{"formula": "Cu4LaPd", "sg": "R3m", "case": "at 9 GPa", "xc": "DFT-PBEsol", "volume change [%]": -6.511}
{"formula": "Rh2S3", "sg": "R-3c", "case": "at 3 GPa", "xc": "DFT-PBE", "volume change [%]": -1.993}
{"formula": "Ba2SnTiO6", "sg": "P4/mmm", "case": "at 2 GPa", "xc": "DFT-r2SCAN", "volume change [%]": -1.145}
{"formula": "HfO9Sr3Ti2", "sg": "P4/mmm", "case": "at 12 GPa", "xc": "DFT-PBE", "volume change [%]": -6.170}
{"formula": "O5SnW", "sg": "I4mm", "case": "at 2 GPa", "xc": "DFT-PBEsol", "volume change [%]": -1.754}
{"formula": "Co4NiRh", "sg": "P3m1", "case": "at 2 GPa", "xc": "DFT-PBEsol", "volume change [%]": -0.815}
{"formula": "ordered Sn0.25Si0.75", "sg": "P3m1", "case": "at 1 GPa", "xc": "DFT-PBEsol", "volume change [%]": -1.295}
{"formula": "L10 GaMn", "case": "at 3 GPa", "xc": "DFT-PBE", "volume change [%]": -2.042}
{"formula": "MoReSe4", "sg": "P-6m2", "case": "at 1.5 GPa", "xc": "r²SCAN+D3(BJ)", "volume change [%]": -3.410}
{"formula": "C2GeIn4", "sg": "R3m", "case": "at 2 GPa", "xc": "rev-vdW-DF2", "volume change [%]": -3.916}
{"formula": "C2GeSi2", "sg": "R3m", "case": "at 1.5 GPa", "xc": "rev-vdW-DF2", "volume change [%]": -2.468}
{"formula": "ordered Ge0.25Sn0.375Si0.375", "sg": "R3m", "case": "at 0.5 GPa", "xc": "DFT-PBEsol", "volume change [%]": -0.768}